Computed values

When RaTeI [Pnma] is calculated with r2SCAN+rVV10 with independent particles and HSE06's gap, where absorption reaches 1 per μm (remark: by direct transitions alone, 0.58 eV above the indirect gap), the optical absorption edge taken at α = 1 μm⁻¹ is 1.86 eV.

When CsBr2F [P4/mmm] is calculated with rev-vdW-DF2, the formation energy per atom is -1.43 eV/atom.

We ran r2SCAN on NiRuBeSi [F-43m] and found that its B_0 is 243 GPa.

When Ni12Zn2P7 [R-3] is calculated with r2SCAN, the solar absorptance of a flat surface is 36 %, the plasmonic quality factor −ε_1/ε_2 at 633 nm is 0.41, the reflectance at 633 nm is 49 %, the luminous transmittance in daylight (10 nm film) is 43 %, the reflectance contrast between polarisations at 633 nm is 1 points and the intermediate principal plasma energy normalized to the largest is 0.92.

When Y2IrIn8 [P4/mmm] is calculated with isotropic Eliashberg theory in PBEsol, the isotropic Migdal–Eliashberg critical temperature is 0.0 K.

When AuAlGeTe3 [R3m] is calculated with r2SCAN, the high-frequency dielectric constant ε_∞ is 22.39.

When Ni6GeTe2 [I4mm] is calculated with r2SCAN, the density ρ is 8.72 g/cc, the energy above the lowest-energy combination of other phases is 50 meV per atom, the atomisation energy per atom is 4.21 eV/atom and the D(E_F) is 0.56 per eV per atom.

We ran r2SCAN on 6R-CaGe2 and found that its calculated VBM–CBM gap is 0.00 eV.